Relaxed structures from a DFT study of AlH2(acac) adsorbed on Al-terminated Ni2Al3(10-11)

They can include metastable forms and reference structures, such as a clean host or a free molecule. Learned potentials proposed many of the starting structures, and made any amorphous part.

A slab (Al61C5H9Ni30O2), relaxed in rev-vdW-DF2 with the first 50 atoms held:
107
Lattice="11.7163 0 0 -5.5533 10.3166 0 0 0 25" pbc="T T F"
Al 5.361 1.13 6
Al 1.908 3.193 6
Al -1.546 5.256 6
Al 6.716 7.32 6
Al 3.262 9.383 6
Al 2.685 0.572 6.107
Al 8.154 1.882 6.054
Al -0.769 2.635 6.107
Al 4.7 3.946 6.054
Al 7.493 4.698 6.107
Al 1.246 6.009 6.054
Al 4.039 6.762 6.107
Al -2.208 8.072 6.054
Al 0.585 8.825 6.107
Al 6.055 10.136 6.054
Ni 9.837 0.777 7.418
Ni 6.383 2.841 7.418
Ni 2.929 4.904 7.418
Ni -0.524 6.967 7.418
Ni -3.978 9.031 7.418
Ni 7.162 0.221 7.528
Ni 3.708 2.284 7.528
Ni 0.254 4.348 7.528
Ni -3.2 6.411 7.528
Ni 5.063 8.474 7.528
Al 2.598 0.427 8.839
Al -0.856 2.49 8.839
Al 7.407 4.553 8.839
Al 3.953 6.617 8.839
Al 0.499 8.68 8.839
Al 5.391 1.179 8.892
Al 8.184 1.932 8.946
Al 1.937 3.243 8.892
Al 4.73 3.995 8.946
Al -1.517 5.306 8.892
Al 1.276 6.059 8.946
Al 6.746 7.369 8.892
Al -2.178 8.122 8.946
Al 3.292 9.433 8.892
Al 6.085 10.185 8.946
Ni 7.074 0.074 10.257
Ni 3.62 2.138 10.257
Ni 0.166 4.201 10.257
Ni -3.287 6.264 10.257
Ni 4.975 8.328 10.257
Ni 0.945 1.582 10.366
Ni 9.207 3.645 10.366
Ni 5.753 5.708 10.366
Ni 2.299 7.771 10.366
Ni -1.155 9.835 10.366
Al 4.659 3.864 11.644
Al 1.185 5.937 11.614
Al 5.427 1.242 11.718
Al 8.108 1.78 11.69
Al -0.836 2.497 11.727
Al 1.952 3.304 11.749
Al 7.418 4.572 11.715
Al -1.498 5.337 11.748
Al 3.963 6.638 11.684
Al -2.272 7.985 11.652
Al 0.521 8.71 11.712
Al 6.012 10.065 11.653
Al 2.619 0.482 11.764
Al 6.766 7.419 11.767
Al 3.335 9.465 11.787
Ni -1.24 9.66 13.147
Ni 9.102 3.469 13.196
Ni 2.996 5.02 13.224
Ni 5.643 5.561 13.181
Ni -0.505 7.014 13.213
Ni 2.174 7.577 13.178
Ni 9.851 0.886 13.312
Ni 0.848 1.369 13.279
Ni 6.455 2.906 13.267
Ni -3.931 9.114 13.286
Al 1.046 5.648 14.342
Al 5.337 1.14 14.389
Al 2.018 3.128 14.418
Al 4.579 3.734 14.406
Al -1.621 5.271 14.439
Al 4.093 6.925 14.419
Al 5.817 9.807 14.408
Al -0.688 2.743 14.469
Al 7.485 4.73 14.485
Al 6.766 7.283 14.464
Al -2.306 7.895 14.492
Al 0.539 8.709 14.5
Al 3.098 9.449 14.482
Al 2.727 0.502 14.633
Al 8.06 1.784 14.664
O 5.151 0.901 16.254
H 7.777 1.728 16.335
O 0.384 8.672 16.374
C 3.76 0.437 16.529
Al 6.793 0.091 16.648
C -0.863 8.398 16.933
H -0.557 6.268 17.01
C -1.84 9.35 16.974
H 3.176 2.412 17.198
H -2.769 9.06 17.476
C 3.175 1.377 17.574
C -0.915 7.091 17.652
H 2.135 1.099 17.805
H -1.932 6.858 17.994
H 7.25 0.01 18.165
H 3.762 1.347 18.509
H -0.243 7.133 18.526

A slab (Al61C5H9Ni30O2), relaxed in rev-vdW-DF2 with the first 50 atoms held:
107
Lattice="11.7163 0 0 -5.5533 10.3166 0 0 0 25" pbc="T T F"
Al 5.361 1.13 6
Al 1.908 3.193 6
Al -1.546 5.256 6
Al 6.716 7.32 6
Al 3.262 9.383 6
Al 2.685 0.572 6.107
Al 8.154 1.882 6.054
Al -0.769 2.635 6.107
Al 4.7 3.946 6.054
Al 7.493 4.698 6.107
Al 1.246 6.009 6.054
Al 4.039 6.762 6.107
Al -2.208 8.072 6.054
Al 0.585 8.825 6.107
Al 6.055 10.136 6.054
Ni 9.837 0.777 7.418
Ni 6.383 2.841 7.418
Ni 2.929 4.904 7.418
Ni -0.524 6.967 7.418
Ni -3.978 9.031 7.418
Ni 7.162 0.221 7.528
Ni 3.708 2.284 7.528
Ni 0.254 4.348 7.528
Ni -3.2 6.411 7.528
Ni 5.063 8.474 7.528
Al 2.598 0.427 8.839
Al -0.856 2.49 8.839
Al 7.407 4.553 8.839
Al 3.953 6.617 8.839
Al 0.499 8.68 8.839
Al 5.391 1.179 8.892
Al 8.184 1.932 8.946
Al 1.937 3.243 8.892
Al 4.73 3.995 8.946
Al -1.517 5.306 8.892
Al 1.276 6.059 8.946
Al 6.746 7.369 8.892
Al -2.178 8.122 8.946
Al 3.292 9.433 8.892
Al 6.085 10.185 8.946
Ni 7.074 0.074 10.257
Ni 3.62 2.138 10.257
Ni 0.166 4.201 10.257
Ni -3.287 6.264 10.257
Ni 4.975 8.328 10.257
Ni 0.945 1.582 10.366
Ni 9.207 3.645 10.366
Ni 5.753 5.708 10.366
Ni 2.299 7.771 10.366
Ni -1.155 9.835 10.366
Al 1.214 5.931 11.638
Al -2.24 7.996 11.631
Al 2.613 0.447 11.697
Al 8.082 1.789 11.7
Al -0.854 2.516 11.718
Al 1.956 3.291 11.729
Al 4.653 3.856 11.658
Al 7.417 4.563 11.709
Al -1.474 5.353 11.742
Al 6.795 7.431 11.718
Al 0.529 8.704 11.72
Al 5.983 10.055 11.656
Al 5.41 1.226 11.782
Al 3.99 6.681 11.772
Al 3.305 9.477 11.774
Ni 0.829 1.405 13.162
Ni 9.084 3.467 13.215
Ni 2.967 4.97 13.202
Ni 5.66 5.538 13.153
Ni -3.926 9.148 13.246
Ni -1.266 9.629 13.208
Ni 9.859 0.86 13.291
Ni 6.446 2.939 13.311
Ni -0.456 7.067 13.253
Ni 2.223 7.566 13.259
Al 2.745 0.68 14.438
Al 1.861 3.184 14.396
Al -1.487 5.221 14.412
Al 1.107 5.745 14.405
Al 6.599 7.387 14.372
Al -2.443 7.706 14.357
Al 5.357 1.107 14.469
Al -0.748 2.668 14.477
Al 4.505 3.716 14.46
Al 7.567 4.855 14.483
Al 0.669 8.922 14.464
Al 3.339 9.296 14.466
Al 5.933 9.95 14.465
Al 8.051 1.68 14.636
Al 4.031 6.571 14.719
O 4.774 4.126 16.227
H 7.914 2.117 16.263
O 7.364 4.62 16.368
Al 6.328 3.079 16.561
C 4.49 5.545 16.569
H 2.429 5.088 17.084
C 6.982 5.774 17.085
C 5.692 6.181 17.144
H -2.753 6.602 17.156
C 3.318 5.549 17.544
H 5.504 7.088 17.726
C 8.118 6.386 17.832
H 3.06 6.581 17.83
H 6.154 2.48 18.018
H -3.905 7.314 18.332
H 3.557 4.979 18.46
H 8.491 5.678 18.592

A slab (Al61C5H9Ni30O2), relaxed in rev-vdW-DF2 with the first 50 atoms held:
107
Lattice="11.7163 0 0 -5.5533 10.3166 0 0 0 25" pbc="T T F"
Al 5.361 1.13 6
Al 1.908 3.193 6
Al -1.546 5.256 6
Al 6.716 7.32 6
Al 3.262 9.383 6
Al 2.685 0.572 6.107
Al 8.154 1.882 6.054
Al -0.769 2.635 6.107
Al 4.7 3.946 6.054
Al 7.493 4.698 6.107
Al 1.246 6.009 6.054
Al 4.039 6.762 6.107
Al -2.208 8.072 6.054
Al 0.585 8.825 6.107
Al 6.055 10.136 6.054
Ni 9.837 0.777 7.418
Ni 6.383 2.841 7.418
Ni 2.929 4.904 7.418
Ni -0.524 6.967 7.418
Ni -3.978 9.031 7.418
Ni 7.162 0.221 7.528
Ni 3.708 2.284 7.528
Ni 0.254 4.348 7.528
Ni -3.2 6.411 7.528
Ni 5.063 8.474 7.528
Al 2.598 0.427 8.839
Al -0.856 2.49 8.839
Al 7.407 4.553 8.839
Al 3.953 6.617 8.839
Al 0.499 8.68 8.839
Al 5.391 1.179 8.892
Al 8.184 1.932 8.946
Al 1.937 3.243 8.892
Al 4.73 3.995 8.946
Al -1.517 5.306 8.892
Al 1.276 6.059 8.946
Al 6.746 7.369 8.892
Al -2.178 8.122 8.946
Al 3.292 9.433 8.892
Al 6.085 10.185 8.946
Ni 7.074 0.074 10.257
Ni 3.62 2.138 10.257
Ni 0.166 4.201 10.257
Ni -3.287 6.264 10.257
Ni 4.975 8.328 10.257
Ni 0.945 1.582 10.366
Ni 9.207 3.645 10.366
Ni 5.753 5.708 10.366
Ni 2.299 7.771 10.366
Ni -1.155 9.835 10.366
Al -2.251 7.997 11.636
Al 6.026 10.063 11.635
Al 2.624 0.45 11.721
Al 8.085 1.792 11.652
Al -0.842 2.503 11.692
Al 4.625 3.857 11.696
Al 7.41 4.588 11.715
Al -1.496 5.355 11.724
Al 1.203 5.922 11.65
Al 3.947 6.601 11.718
Al 6.782 7.419 11.742
Al 3.346 9.489 11.719
Al 5.401 1.224 11.771
Al 1.959 3.289 11.807
Al 0.54 8.745 11.766
Ni 9.083 3.478 13.126
Ni 9.895 0.894 13.246
Ni 5.641 5.532 13.201
Ni -0.509 7.048 13.181
Ni 2.2 7.602 13.152
Ni -1.217 9.63 13.241
Ni 0.833 1.378 13.251
Ni 6.426 2.903 13.261
Ni -3.915 9.136 13.257
Ni 2.98 4.985 13.44
Al -0.735 2.791 14.414
Al -1.667 5.276 14.392
Al 0.951 5.758 14.41
Al 6.822 7.256 14.409
Al -2.332 7.854 14.418
Al 3.1 9.479 14.365
Al 5.792 9.728 14.353
Al 2.812 0.667 14.452
Al 5.502 0.996 14.465
Al 8.07 1.737 14.478
Al 7.482 4.689 14.494
Al 4.164 6.995 14.453
Al 1.88 3.132 14.572
Al 4.633 3.659 14.574
Al 0.576 8.588 14.742
Al 2.905 5.104 16.061
O 1.313 6.105 16.209
H 4.373 4.123 16.275
O 3.91 6.637 16.343
H 2.064 3.636 16.384
C 1.026 7.519 16.576
H -1.036 7.031 17.062
C 3.508 7.74 17.121
C 2.218 8.136 17.189
H 5.46 8.632 17.182
C -0.154 7.487 17.54
H -0.422 8.511 17.847
H 2.02 9.018 17.805
C 4.644 8.349 17.87
H 0.082 6.898 18.444
H 4.321 9.239 18.425
H 5.068 7.619 18.58

A slab (Al61C5H9Ni30O2), relaxed in rev-vdW-DF2 with the first 50 atoms held:
107
Lattice="11.7163 0 0 -5.5533 10.3166 0 0 0 25" pbc="T T F"
Al 5.361 1.13 6
Al 1.908 3.193 6
Al -1.546 5.256 6
Al 6.716 7.32 6
Al 3.262 9.383 6
Al 2.685 0.572 6.107
Al 8.154 1.882 6.054
Al -0.769 2.635 6.107
Al 4.7 3.946 6.054
Al 7.493 4.698 6.107
Al 1.246 6.009 6.054
Al 4.039 6.762 6.107
Al -2.208 8.072 6.054
Al 0.585 8.825 6.107
Al 6.055 10.136 6.054
Ni 9.837 0.777 7.418
Ni 6.383 2.841 7.418
Ni 2.929 4.904 7.418
Ni -0.524 6.967 7.418
Ni -3.978 9.031 7.418
Ni 7.162 0.221 7.528
Ni 3.708 2.284 7.528
Ni 0.254 4.348 7.528
Ni -3.2 6.411 7.528
Ni 5.063 8.474 7.528
Al 2.598 0.427 8.839
Al -0.856 2.49 8.839
Al 7.407 4.553 8.839
Al 3.953 6.617 8.839
Al 0.499 8.68 8.839
Al 5.391 1.179 8.892
Al 8.184 1.932 8.946
Al 1.937 3.243 8.892
Al 4.73 3.995 8.946
Al -1.517 5.306 8.892
Al 1.276 6.059 8.946
Al 6.746 7.369 8.892
Al -2.178 8.122 8.946
Al 3.292 9.433 8.892
Al 6.085 10.185 8.946
Ni 7.074 0.074 10.257
Ni 3.62 2.138 10.257
Ni 0.166 4.201 10.257
Ni -3.287 6.264 10.257
Ni 4.975 8.328 10.257
Ni 0.945 1.582 10.366
Ni 9.207 3.645 10.366
Ni 5.753 5.708 10.366
Ni 2.299 7.771 10.366
Ni -1.155 9.835 10.366
Al 4.662 3.862 11.644
Al 1.187 5.93 11.621
Al 6.003 10.061 11.647
Al 2.597 0.443 11.706
Al 5.42 1.237 11.746
Al 8.102 1.778 11.693
Al -0.85 2.495 11.706
Al 7.421 4.58 11.726
Al -1.485 5.34 11.735
Al 3.961 6.626 11.682
Al -2.277 7.973 11.709
Al 0.518 8.704 11.709
Al 1.959 3.289 11.767
Al 6.764 7.428 11.764
Al 3.327 9.461 11.793
Ni 0.821 1.396 13.213
Ni 9.096 3.478 13.183
Ni 5.657 5.564 13.179
Ni -0.517 7.039 13.204
Ni 2.193 7.567 13.169
Ni -1.226 9.696 13.158
Ni 9.869 0.877 13.297
Ni 6.456 2.894 13.287
Ni 2.985 5.014 13.253
Ni -3.896 9.109 13.314
Al -0.708 2.774 14.438
Al 4.572 3.735 14.395
Al -1.683 5.337 14.403
Al 1.017 5.684 14.353
Al 4.138 6.936 14.407
Al 5.838 9.791 14.393
Al 2.717 0.624 14.456
Al 5.349 1.157 14.466
Al 1.956 3.161 14.457
Al 7.465 4.686 14.519
Al 6.876 7.253 14.454
Al 0.573 8.715 14.482
Al 3.133 9.427 14.499
Al 8.11 1.782 14.666
Al -2.18 8.051 14.727
H 7.948 1.66 16.326
O 0.217 8.736 16.284
O 5.414 1.037 16.405
C -1.227 8.538 16.588
Al 1.363 10.246 16.646
C 4.212 0.731 17.056
C -1.83 9.78 17.102
H 3.539 2.771 17.155
H -0.896 6.473 17.171
C -1.315 7.399 17.598
H -2.768 9.65 17.652
C 3.654 1.891 17.81
H -2.363 7.2 17.868
H 1.893 10.153 18.138
H 2.679 1.649 18.253
H -0.75 7.639 18.516
H 4.352 2.175 18.616

A slab (Al61C5H9Ni30O2), relaxed in rev-vdW-DF2 with the first 50 atoms held:
107
Lattice="11.7163 0 0 -5.5533 10.3166 0 0 0 25" pbc="T T F"
Al 5.361 1.13 6
Al 1.908 3.193 6
Al -1.546 5.256 6
Al 6.716 7.32 6
Al 3.262 9.383 6
Al 2.685 0.572 6.107
Al 8.154 1.882 6.054
Al -0.769 2.635 6.107
Al 4.7 3.946 6.054
Al 7.493 4.698 6.107
Al 1.246 6.009 6.054
Al 4.039 6.762 6.107
Al -2.208 8.072 6.054
Al 0.585 8.825 6.107
Al 6.055 10.136 6.054
Ni 9.837 0.777 7.418
Ni 6.383 2.841 7.418
Ni 2.929 4.904 7.418
Ni -0.524 6.967 7.418
Ni -3.978 9.031 7.418
Ni 7.162 0.221 7.528
Ni 3.708 2.284 7.528
Ni 0.254 4.348 7.528
Ni -3.2 6.411 7.528
Ni 5.063 8.474 7.528
Al 2.598 0.427 8.839
Al -0.856 2.49 8.839
Al 7.407 4.553 8.839
Al 3.953 6.617 8.839
Al 0.499 8.68 8.839
Al 5.391 1.179 8.892
Al 8.184 1.932 8.946
Al 1.937 3.243 8.892
Al 4.73 3.995 8.946
Al -1.517 5.306 8.892
Al 1.276 6.059 8.946
Al 6.746 7.369 8.892
Al -2.178 8.122 8.946
Al 3.292 9.433 8.892
Al 6.085 10.185 8.946
Ni 7.074 0.074 10.257
Ni 3.62 2.138 10.257
Ni 0.166 4.201 10.257
Ni -3.287 6.264 10.257
Ni 4.975 8.328 10.257
Ni 0.945 1.582 10.366
Ni 9.207 3.645 10.366
Ni 5.753 5.708 10.366
Ni 2.299 7.771 10.366
Ni -1.155 9.835 10.366
Al 1.21 5.923 11.618
Al -2.268 7.999 11.634
Al 2.603 0.434 11.695
Al 8.095 1.784 11.684
Al -0.86 2.485 11.682
Al 4.645 3.863 11.652
Al 7.418 4.573 11.724
Al -1.493 5.358 11.737
Al 3.971 6.64 11.727
Al 0.524 8.72 11.706
Al 3.325 9.485 11.728
Al 5.992 10.043 11.683
Al 5.41 1.227 11.779
Al 1.953 3.274 11.824
Al 6.776 7.409 11.757
Ni 0.85 1.424 13.186
Ni 9.095 3.471 13.198
Ni 5.64 5.516 13.201
Ni -0.495 7.09 13.206
Ni 2.175 7.568 13.173
Ni -1.247 9.657 13.182
Ni 9.9 0.866 13.256
Ni 6.472 2.897 13.321
Ni 2.985 4.973 13.302
Ni -3.971 9.136 13.294
Al 1.009 5.681 14.326
Al 2.753 0.639 14.425
Al -0.707 2.777 14.411
Al 4.542 3.63 14.419
Al -1.602 5.308 14.407
Al 6.649 7.333 14.436
Al -2.387 7.836 14.396
Al 3.249 9.359 14.373
Al 5.439 1.066 14.485
Al 7.518 4.773 14.49
Al 4.045 6.812 14.489
Al 0.625 8.841 14.48
Al 8.131 1.694 14.607
Al 5.92 9.992 14.591
Al 1.919 3.162 14.656
O -0.504 2.733 16.288
H 8.714 1.728 16.367
O 11.412 0.094 16.466
C 0.969 2.842 16.574
C 0.955 0.326 17.081
Al 10.235 1.418 17.052
C 1.489 1.573 17.116
H 0.77 4.933 17.105
H -3.99 8.583 17.061
C 1.148 3.997 17.546
H 2.446 1.662 17.64
H 2.216 4.137 17.779
C -4.049 9.436 17.759
H -3.048 9.632 18.166
H 0.604 3.821 18.491
H 10.089 1.299 18.621
H -4.717 9.129 18.582
